Simulation summary

LiLuTe2 (R-3m), (11-20) surface, 14.7 Å film by HSE06 => theoretical band gap 1.78 eV
HfS6VZr (Cm, no. 8) by LDA => theoretical band gap 0.00 eV
AlAs4Ga4In3Sb4 (Cm, no. 8) by r²SCAN => theoretical band gap 0.00 eV
Sc4Ge2O (I4/mmm) by HSE06 => theoretical band gap 0.00 eV
Y6RhZn5 (Cmmm) by HISS => theoretical band gap 0.00 eV
AsCo2Te2 (P63/mmc, no. 194), 2D slab, 3 layers by HSE03 => theoretical band gap 0.00 eV
ordered Fe2Ga0.5Al2.5 (P4/mmm, no. 123) by PBEsol+SOC => theoretical band gap 0.00 eV
InRuCo2C (Cmmm) by HISS => theoretical band gap 0.00 eV